Calculated properties

According to DD-PBE0 on HSE06 geometries, Mg on In's site next to Mo on In's site in bixbyite In2O3 (Ia-3) (charge +1, spin 1/2, on the In site with 6 O at a mean 2.18 Å and the In site with 6 O at a mean 2.19 Å, about C1 symmetry, nucleus: In with 6 O at 2.12 to 2.29 Å, 3.34 Å from the atom with the most spin) (remark: the isotropic part lacks core polarization) has an isotropic ¹¹⁵In hyperfine coupling a of 241 MHz and an axial ¹¹⁵In hyperfine coupling b (A∥ = a + 2b) of 5.75 MHz.